Computed values

1. O vacancy with added F near the amorphous HfO2/amorphous InGaZnO4 interface, 1.0 Å into the a-InGaZnO4 from interface 1: r²SCAN (remark: one site in one model; includes a wider rearrangement of the stack; a lower structure may be missing; not checked against measurements) fluorine binding energy with respect to interstitial F 5.0 Å into amorphous InGaZnO4 (positive = bound), Fermi level at the valence-band maximum of amorphous InGaZnO4 1.20 eV, binding energy of F relative to interstitial F at 5.0 Å into the amorphous InGaZnO4, positive for bound, EF at the a-InGaZnO4 midgap 1.20 eV, Eb (positive if bound) vs. interstitial F 5.0 Å into amorphous InGaZnO4, EF at the conduction band minimum of amorphous InGaZnO4 1.20 eV